compound & space group & functional & fraction of daylight transmitted by a 10-nm-thick film [%] \\
\hline
CuSb & Cmcm & r²SCAN & 32 \\
PdAlO$_2$ & R-3m & r²SCAN & 62 \\
La$_2$Se$_5$ & Cmcm & r²SCAN+rVV10 & 66 \\
BaPtSb & P6$_3$/mmc & r²SCAN+rVV10 & 47 \\
Ta$_2$CTeS & P3m1 & r²SCAN+rVV10 & 30 \\
CuAlAsO & P4/nmm & r²SCAN & 26 \\
Ca$_2$BiF$_2$ & I4/mmm & r²SCAN & 81 \\
Ca3Ir2C & C2/c & r²SCAN & 40 \\
Sr$_2$NiAsN & P4/mmm & r²SCAN & 51 \\
CaLaSb$_4$ & Cmmm & r²SCAN+rVV10 & 34 \\
Ca$_3$Bi$_2$O & Cmcm & r²SCAN+rVV10 & 67 \\
Ag2ICl2 & Immm & r²SCAN+rVV10 & 81 \\
CaCuSi & P6$_3$/mmc & r²SCAN & 33 \\
Li4NbO4 & I4/m & r²SCAN & 84 \\
Mg$_2$Pt$_2$Sn & Immm & r²SCAN & 43 \\
NbSe$_2$S & P2$_1$/m & r²SCAN+rVV10 & 47 \\
CsInO & Cmce & r²SCAN+rVV10 & 74 \\
LaVON & P4/nmm & r²SCAN & 58 \\
CuSe2 & P63/mmc & r²SCAN & 51 \\
YTe3 & Cmcm & r²SCAN+rVV10 & 56 \\
RbHPo & Amm2 & r²SCAN+rVV10 & 76 \\
Ca$_2$PdH$_6$ & I4/mmm & r²SCAN & 73 \\
TbS$_2$ (terbium disulfide) & P4/nmm & r²SCAN & 70 \\
Hf$_2$BCl$_2$ & R-3m & r²SCAN+rVV10 & 58 \\